DFT results

* amorphous oxide with a metal composition of In:Ga:Zn = 10:1:1, O atom (bonded to 3 In and 1 Zn; 3.54 Å from the defect) at interstitial H (charge -1; as a hydroxyl; nearest metals In at 2.4 Å, In at 2.5 Å, In at 2.6 Å, In at 2.7 Å and In at 2.9 Å): r²SCAN (remark: not checked against measurements; a learned potential made the glass; the structure isn't a minimum in HSE06; it may ionize in a larger cell; metals trap two of the electrons, and in HSE06 such forms are almost never as stable as charge +1; includes a lasting rearrangement of the glass; without the cell's charged background, about 0.2 eV higher per unit of positive charge; with the core hole its sign may differ) ΔE$_B$(O 1s, initial state) with respect to the pristine-film O average 0.48 eV, O 1s binding energy shift in the initial-state approximation, relative to the same atom without the defect 0.17 eV
* wurtzite GaN alloyed with Mg and W at 6.25% and 2.08% of the cation sites, respectively, zero pressure, one Ga$_{44}$Mg$_3$WN$_{48}$ SQS, single-domain state: HSE06 (remark: not checked against measurements) elastic constant C$_{11}$ 345 GPa, elastic constant C$_{12}$ 130 GPa, elastic constant C$_{13}$ 96 GPa, elastic constant C$_{33}$ 361 GPa, elastic constant C$_{44}$ 94 GPa
* amorphous oxide with a metal composition of In:Ga:Zn = 2:1:1, O atom (of a hydroxyl; neighbours Zn at 2.01 Å (which has 4 O), In at 2.29 Å (6 O), In at 2.40 Å (5 O); H at 0.993 Å; 0.99 Å from the defect) at interstitial H (charge +1; as a hydroxyl; nearest metals Zn at 2.3 Å, Zn at 2.3 Å, In at 2.6 Å, Ga at 2.8 Å and In at 3.0 Å): HSE06 ΔSCF on r2SCAN geometries (remark: a learned potential made the glass; without the cell's charged background, about 0.2 eV higher per unit of positive charge) ΔE$_B$(O 1s) with respect to the pristine-film O average 1.76 eV
* polar Pca2₁ ZrO$_2$ with anion-site N at 3.12% and charge-compensating O vacancies at 1.56% of the O sites, (111) film under 0% biaxial epitaxial strain, Zr$_{32}$O$_{61}$N$_2$ cell: LDA (remark: not checked against measurements) lattice parameter a 5.208 Å, lattice parameter b 5.028 Å, lattice constant c 5.045 Å
* B1-phase GaN with Zn occupying 4.17% and Si occupying 4.17% of cation sites, σ = 0, single SQS configuration, Ga$_{44}$Zn$_2$Si$_2$N$_{48}$: PBEsol (remark: the same calculation in r2SCAN+rVV10 missed its lab check) E − E$_{wz}$ 843.5 meV per formula unit
* the reaction Co(tmeda)Cl* → CoCl* + tmeda* on Al/Co-terminated CoAl(110), tmeda: tetramethylethylenediamine: rev-vdW-DF2 (remark: this method missed its lab check; only an estimate, as no saddle converged) activation energy from the adsorbed reactant 0.61 eV
* anatase TiO$_2$, oxygen–titanium divacancy (V$_{\mathrm{O}}$–V$_{\mathrm{Ti}}$), charge -1, spin 1/2, about Cs symmetry, nucleus: O with 3 Ti at 1.93 to 2.00 Å, 2.66 Å from the atom with the most spin, mean of 2 alike: HSE06 (remark: this charge is never the stable one) smallest-magnitude principal value of the ¹⁷O hyperfine tensor -3.40 MHz, ¹⁷O principal hyperfine coupling constant (middle by magnitude) -3.65 MHz, largest-magnitude principal value of the ¹⁷O hyperfine tensor -24.9 MHz, A$_{iso}$^core(¹⁷O) 5.92 MHz
* Zn(C$_2$H$_5$)* + MoF$_6$* → Zn(C$_2$H$_5$)F* + MoF$_5$* on Mo(110): RPBE//rev-vdW-DF2 (remark: this method puts whole depositions too far uphill; an adsorbed state has a lower form, perhaps behind a barrier) reaction energy E$_{rxn}$, non-interacting separate adsorbates -0.72 eV
* Si(111)-H surface with 6.9 nm⁻² of additional adsorbed H on top of one H per top Si atom, reaction H(g) → H(surface), 1.15 nm² surface cell: r2SCAN+rVV10 (remark: this method missed its lab check on metals; a rebuilt layer, which a real surface needn't reach) mean reaction energy between zero coverage and this coverage -2.21 eV
* low-density a-InGaZnO$_4$ model with ρ = 5.53 g·cm⁻³, In atom (neighbours O at 2.06, 2.09, 2.30, 2.35 and 2.38 Å; H at 1.92 Å; nearest metal Zn at 3.14 Å; 1.92 Å from the defect) at an O vacancy holding two H (charge +2; as one H on metal and a hydroxyl; the missing O was bonded to 2 In and 1 Zn; nearest metals In at 2.1 Å, In at 2.1 Å, Zn at 2.6 Å, Zn at 3.6 Å and Zn at 3.6 Å): LAK ΔSCF on r2SCAN geometries (remark: not checked against measurements; a learned potential made the glass; without the cell's charged background, about 0.2 eV higher per unit of positive charge) ΔE$_B$(In 3d) with respect to the pristine-film In average 0.20 eV
* gas-phase bond fission of SiHCl yielding SiCl + H: ωB97M-V//ωB97X-D3(BJ) (remark: not checked against measurements) energy required to break the bond at T = 0 K 3.14 eV
* α-quartz SiO$_2$ (#154), C–Ge defect pair (C$_{\mathrm{Si}}$–Ge$_{\mathrm{Si}}$), charge -1, spin 1/2, about C1 symmetry, nucleus: Si with 4 O at 1.58 to 1.63 Å, 3.25 Å from the atom with the most spin: PBEsol on HSE06 geometries (remark: this charge is never the stable one) local spin population from Voronoi analysis 0.007 electrons